Simulation summary

Calculations on TiNi$_2$Si (110) [Fm$\bar{3}$m, #225] with r2SCAN meta-GGA (remark: on (110), with the saddle 0.71 eV below the gas) yield a barrier to splitting gaseous H2O in r2SCAN of 0.00 eV.
With RPBE, we obtain for the (100) surface of orthorhombic ZnSiN2 [Pna21] an adsorption energy of H by RPBE of -0.75 eV.
Calculations on CF-type Al$_2$CaO$_4$ (001) with r2SCAN meta-GGA yield a surface energy of 1.73 J/m².
Calculations on PdZrSi [Pnma, #62] with DFT (PBEsol) yield a shear modulus of 100 GPa and a Young's modulus of 253 GPa.
With r2SCAN meta-GGA, we obtain for Nb$_7$Li$_5$S$_{14}$ [C2/c, #15] a bulk modulus of 71 GPa.
Calculations on Ni21B6Sb2 [Fm-3m] with r2SCAN meta-GGA yield a net moment of 0.05 μB per atom.
Calculations on a neutral vacant copper site ($\mathrm{Va_{Cu}}$) in SnCu$_2$TeS$_2$ [Imm2, #44] (μ_Cu at the Cu-rich limit) with r2SCAN meta-GGA yield a defect formation energy of 0.33 eV.
Calculations on CdMg$_2$TeSe$_2$ (310) [Cmc2$_1$, #36] with r2SCAN meta-GGA yield a surface energy of 0.38 J/m².
With HSE06 hybrid DFT, we obtain for Cu$_2$CaO$_4$ [I4$_1$/a, #88] a volume of 10.9 Å³ per atom.
Calculations on Al$_2$Pt$_3$Ir [Pmma, #51] with r2SCAN meta-GGA yield a net moment of 0.00 μB per atom.
With r2SCAN meta-GGA, we obtain for the (11-1) surface of Sn7W8TcO32 [C2] a surface energy of 0.40 J/m².
With r2SCAN meta-GGA, we obtain for Ta5Sn4 [I4/m] a net moment of 0.00 μB per atom.